Simulation summary

| Formula | System | Theory | Remark | Initial-state Ga 1s binding-energy shift (relative to its element's mean in the defect-free film) [eV] | Initial-state Ga 1s binding-energy shift (relative to the same atom without the defect) [eV] |
|---|---|---|---|---|---|
| melt-quenched amorphous InGaZnO₄ (quench rate 3 K/ps) | Ga atom (bonded to 4 O and 1 H; to 4 O without the defect; 1.97 Å from the defect) at interstitial H (charge -1; as H on metal; nearest metals Zn at 1.6 Å, Ga at 2.0 Å, Zn at 2.2 Å, Zn at 2.8 Å and Ga at 2.9 Å) | DFT-r2SCAN | not checked against measurements; a learned potential made the glass; usually not the lowest form at this charge; without the cell's charged background, about 0.2 eV higher per unit of positive charge; with the core hole its sign may differ | 0.41 | -0.04 |